bare Ru(0001), adsorbed product of the step Me* → CH2* + H* (earlier: Me is adsorbed alone), coverage 0.99 per nm²; r²SCAN on r²SCAN+rVV10 geometries (remark: the product may have lower forms); adsorbate-modified work function: 4.82 eV
ZnGaInO₄ (P2/m, no. 10), O–Al complex (Oᵢ–Al_Ga), Ga/Zn order: rows, defect charge: +1, electron spin S: 1/2, approx. point group: Cs; r²SCAN on HSE06 geometries; total aluminum spin population: 0.00 electrons; total gallium spin population: 0.00 electrons; total indium spin population: 0.01 electrons; total oxygen spin population: 0.99 electrons; total zinc spin population: 0.00 electrons
gas-phase dissociation of the weakly bound complex SiF(NH₃)⁻ into Si(NH₃) and F⁻; ωB97M-V//ωB97X-D3(BJ) (remark: not checked against measurements); energy change on dissociation at 0 K: 2.87 eV
reaction Ti(CH3)2Cp2* → Ti(cyclo[CCHCHCHCH])(CH3)2(Cp)* + H* on Si-terminated C54-TiSi2(111); optB88-vdW//rev-vdW-DF2 (remark: the same calculation in rev-vdW-DF2 missed its lab check); activation barrier relative to the adsorbed reactant: 1.14 eV; TS energy vs. gas-phase reactant: 0.33 eV
gas-phase ligand exchange Rh(acac)3 + BH3 → RhH(acac)2 + BH2OC(CH3)(CHC(CH3)(O)), acac: acetylacetonate; PBE0-D3(BJ)//ωB97X-D3(BJ) (remark: not checked against measurements); enthalpy change at 298 K from the separated reactants to the singlet activated complex of step 2 of 2: -23.6 kJ/mol
an adlayer of atomic I on Al/Ni-terminated NiAl(110), 0.94 nm² cell; RPBE//rev-vdW-DF2 (remark: not checked against measurements); average formation energy per adsorbed species at 1.1 per square nanometre, relative to I2 in the gas phase: -1.14 eV; average formation energy per adsorbed species at 2.1 per square nanometre, relative to I2 in the gas phase: -1.15 eV; average formation energy per adsorbed species at 3.2 per square nanometre, relative to I2 in the gas phase: -1.15 eV; average formation energy per adsorbed species at 4.3 per square nanometre, relative to I2 in the gas phase: -1.15 eV; average formation energy per adsorbed species at 5.3 per square nanometre, relative to I2 in the gas phase: -1.03 eV; average formation energy per adsorbed species at 6.4 per square nanometre, relative to I2 in the gas phase: -0.97 eV
amorphous oxide with a metal composition of In:Ga:Zn = 1:3:6, O atom (bonded to 2 In, 1 Ga and 1 Zn; 2.98 Å from the defect) at an O vacancy (charge 0; the missing O was bonded to 1 In, 2 Ga and 1 Zn; nearest metals Ga at 1.7 Å, Ga at 1.7 Å, Zn at 1.8 Å, In at 2.7 Å and Ga at 3.2 Å); HSE06 on r²SCAN geometries (remark: such values missed their lab check; a learned potential made the glass; the sign means little, as η is near 1); C_Q(¹⁷O): 2.64 MHz
gas-phase reaction MoEt6 → MoHEt5 + C2H4; PBE0-D3(BJ) (remark: not checked against measurements); enthalpy of reaction at 298 K: 64.0 kJ/mol; entropy of reaction at 298 K and 1 bar: 170 J/(mol K)
TiO₂ in the rutile structure, (100) film strained 50% of the way to the lattice of SnO2, space group Pnn2, the ideal rutile cell's axes; LDA (remark: the same calculation in r2SCAN+rVV10 missed its lab check; the cell is polar, so this may be a frozen ferroelectric's response; r2SCAN+rVV10 missed a lab check of how strain shifts anatase's soft mode; undoped rutile TiO2 comes out much too soft); a-axis soft-mode frequency: 176 cm^-1; soft-mode frequency along the b axis: 156 cm^-1; ω_soft (E ∥ c): 208 cm^-1; soft-mode fraction of the ionic dielectric tensor component ε_ion,aa: 0.92; soft-mode fraction of the ionic dielectric constant along b: 0.94; relative weight of the soft mode in the phonon part of the permittivity (E ∥ c): 0.97
SiH₂Cl₂* dissociation to SiH₂Cl* + Cl* at the (110) surface of molybdenum; RPBE//rev-vdW-DF2 (remark: not checked against measurements); energy change of the surface reaction, each species adsorbed on its own: -0.88 eV
amorphous SiO₂ with 4.1 OH/nm², band of the antisymmetric C-H stretch of CH3 bonded to C (6 modes per cell) at the reacting site after the step O-H* + Hf(NEtMe)4 → O-Hf(NEtMe)3* + HNEtMe, lateral cell size 1.5 nm²; r²SCAN+rVV10 (remark: not checked against measurements; one small patch, and a learned potential made the glass; the product may have lower forms); infrared intensity per cell for polarization perpendicular to the surface: 43 km/mol
amorphous In-Ga oxide (In:Ga = 3:1), 13 O atoms (those within 4 Å of the defect) at an O vacancy holding one H (charge +1; as H on metal; the missing O was bonded to 4 In; nearest metals In at 2.1 Å, In at 2.2 Å, In at 2.3 Å, In at 3.0 Å and Ga at 3.3 Å); r2SCAN (remark: not checked against measurements; a learned potential made the glass; without the cell's charged background, about 0.2 eV higher per unit of positive charge); mean initial-state ΔE_B(O 1s) relative to the same atoms with no defect: 0.16 eV
surface reaction Ti(N(CH₃)₂)(NH)(ads) → Ti(NH)(ads) + N(CH₃)₂(ads) on TiN(100) with mixed N/Ti termination; harmonic transition-state theory on r²SCAN+rVV10//rev-vdW-DF2 (remark: the same calculation in rev-vdW-DF2 missed its lab check on barriers; an earlier saddle may be higher); lg(k_fwd/s⁻¹) at 200 °C: -5.4; lg(k_fwd/s⁻¹) at 300 °C: -2.2; lg(k_fwd/s⁻¹) at 400 °C: 0.0; base-10 logarithm of the per-site reverse rate constant in s⁻¹ at 300 °C and unit coverages: 11.1
gaseous CrO2, name: chromium dioxide; PBE0-D3(BJ)//ωB97X-D3(BJ) (remark: not checked against measurements); vertical electron affinity (VEA): 2.37 eV; AEA: 2.51 eV; anion VDE: 2.63 eV
otherwise H-passivated Si(110) surface, reaction SiH4(g) → SiH3* + H* (dissociative adsorption) at two bonded surface atoms (bare Si and bare Si), 1.25 nm² slab cell; transition-state theory on RPBE//r²SCAN+rVV10 (remark: r2SCAN+rVV10 missed its lab check on barriers); log10(rate/s⁻¹) per free site from the gas at 1 Torr, 400 °C: -1.6; log10(rate/s⁻¹) per free site from the gas at 1 Torr, 600 °C: -0.6; log10(rate/s⁻¹) per free site from the gas at 1 Torr, 800 °C: 0.1; log10(rate/s⁻¹) per free site from the gas at 1 Torr, 1000 °C: 0.6
oxygen-deficient ferroelectric o-phase HfO₂ (Pca2_1), uncompensated, O-site vacancy fraction 4.69%, no applied stress, Hf₃₂O₆₁ supercell, polarization reversed uniformly by way of the tetragonal phase; r²SCAN+rVV10 (remark: this method missed its lab check; real films switch at far lower fields); intrinsic E_c from the steepest slope of the path (forward): 19.1 MV/cm; backward-switching intrinsic E_c, from the steepest gradient of the energy–polarization path: 19.1 MV/cm
gaseous SiMeCl2, name: dichloro(methyl)silicon; ωB97X-D3(BJ); Hirshfeld charge on Si: 0.29 e; q_Hirshfeld(CH₃): -0.04 e; per-atom Cl Hirshfeld charge: -0.12 e; spin population (Hirshfeld) of the silicon atom: 0.69; Hirshfeld spin population on the methyl ligand: 0.11; spin population (Hirshfeld) of each chlorine atom: 0.10
amorphous HfO₂ with 6.7×10¹⁴ F atoms/cm², top Hf atom (originally bonded to 5 F and 1 O) carrying 2 I (the surface has 2 F fewer), lateral cell area of 1.19 nm²; r²SCAN+rVV10 (remark: a state may be metastable; one patch of a glass that a learned potential made; the surface is metastable, as it has a lower form); QTAIM charge of the Hf atom: 2.66 e; total Bader charge of the ligands: -1.16 e; displacement of the Hf atom toward the vacuum: 0.06 Å; bond length from the Hf atom to its nearest bonded surface atom: 1.99 Å; number of surface atoms still bonded to the Hf atom: 5
amorphous oxide with a metal composition of In:Ga:Zn = 1:1:4, O atom (neighbours Zn at 1.97 Å (which has 5 O), In at 2.09 Å (5 O), Zn at 2.10 Å (5 O), In at 2.22 Å (5 O); 2.57 Å from the defect) at interstitial H (charge 0; as H on metal; nearest metals Zn at 1.7 Å, In at 2.0 Å, Zn at 2.7 Å, In at 2.8 Å and Zn at 3.2 Å); r2SCAN (remark: a learned potential made the glass; the structure isn't a minimum in HSE06; this form is never the stable one in HSE06); s-orbital spin population in the atom's PAW sphere: 0.002 electrons; p component of the local spin magnetization in the PAW sphere: 0.090 electrons
atomic Cl on bare a-Al₂O₃, θ = 0.90 nm⁻²; r²SCAN+rVV10 (remark: one small patch, and a learned potential made the glass); deformation energy of the surface: 0.87 eV; E_int between the deformed adsorbate and surface: -2.68 eV; non-local dispersion part of the adsorption energy: -0.08 eV; change in zero-point energy upon adsorption: 0.03 eV; highest harmonic vibrational frequency of the adsorbate: 424 cm^-1
reactant complex of the gas-phase oxidative addition RhCp + CH4 → RhH(CH3)Cp, spin triplet; ωB97X-D3(BJ); ΔS(298 K, 1 bar) relative to separated reactants: -104.7 J/(mol K); total Hirshfeld charge of the reactant 1 fragment: -0.06 e; net spin population (α − β) on the first reactant moiety: 1.90
gas-phase dissociative ionization e⁻ + SiF2(OMe) → SiF2⁺ + OCH3 + 2 e⁻; CCSD(T)//ωB97X-D3(BJ) (remark: not checked against measurements); thermochemical onset at 0 K: 13.65 eV
bromine replacing one tantalum atom 3.3 Å below the nitrogen-terminated (10-11) face of ε-phase TaN; BEEF-vdW on rescaled rev-vdW-DF2 geometries (remark: the same calculation in rev-vdW-DF2 missed its lab check on pure metals); formation energy of substitutional Br on the Ta site relative to HBr(g) − 1/2 H₂(g) and Ta(s): 6.94 eV
bare AlN(10-10) surface, F atom (bonded to Al of the surface; F-surface Al 1.67 Å; one of 2 alike) of reacted NF3 (split into N (on N) and 3 × F (on Al)), θ = 1.08 nm⁻²; r²SCAN ΔSCF on r²SCAN+rVV10 geometries (remark: its lab check passed, but had no case like this; other products may be lower); F 1s XPS binding energy referred to the vacuum level of the surface before adsorption and calibrated to a single measured peak: 688.98 eV